Au4MnGa (Cmmm) | MACE-MPA-0 (machine-learned potential) (remark: without LO-TO splitting) | highest optical phonon frequency at Γ: 184 cm-1